Calculated properties

| Compound | Symmetry | System | Method | Remark | Result |
|---|---|---|---|---|---|
| Sc-Zn compound Sc6Zn7 | R-3m | - | r2SCAN meta-GGA | - | atomic volume 18.1 Å³/atom |
| Zr2Ti2C3N | R-3m | - | DFT (PBEsol) | - | density of electronic states g(E) within roughly 0.2 eV on either side of the Fermi level 0.245 states/eV per atom |
| ScTeI | Pmmn | - | HISS | - | calculated direct gap Eg,dir 1.808 eV; hole effective mass mh* harmonically averaged over directions 0.366 m_e |
| Cu2CdSiS4 | Pmn21 | Ge substituting for Cd, 1 in 4 | r2SCAN meta-GGA | - | ΔE_sub 1.83 eV |
| strontium titanium nitride (SrTiN2) | P4/nmm | (100) surface, t_film = 17.3 Å | r2SCAN+SOC | - | E_vac − E_VBM 3.56 eV |
| tungsten nickel phosphide (W2NiP3) | C2/m | (100) surface, t_film = 18.2 Å | rev-vdW-DF2 | - | density of electronic states g(E) within roughly 0.2 eV on either side of the Fermi level 0.516 states/eV per atom |
| InAlO3 | R3c | (11-20) surface, 7.7 Å film | HISS | - | calculated direct gap Eg,dir 4.309 eV |
| MgMoPt6 | P4/mmm | - | TASK | - | density of electronic states g(E) within roughly 0.4 eV on either side of the Fermi level 0.619 states/eV per atom |
| LaNbO4 | I41/a | - | DFT (PBEsol) | - | length of lattice vector a 5.370 Å; unit-cell edge length c 11.50 Å |
| Ti4Pt2SiGe3 | Amm2 | - | PET-MAD-S 1.6 (machine-learned potential) | - | atomic volume 15.6 Å³/atom |
| Sc-Hf-Zr compound ScHfZr6 | Amm2 | - | r2SCAN meta-GGA | - | length of lattice vector a 5.114 Å; unit-cell edge length b 6.504 Å; unit-cell edge length c 11.24 Å; calculated density 6.845 g/cc; ⟨dNN⟩ 3.166 Å; average distance between Zr and its 12 nearest neighbours 3.210 Å |
| Sn2SiGe3 | P1 | Sb substituting for Ge (site 3 of 6), 1 in 12 | DFT-LDA | doubtful: it includes the strain energy of another functional's geometry | ΔE_sub 0.53 eV |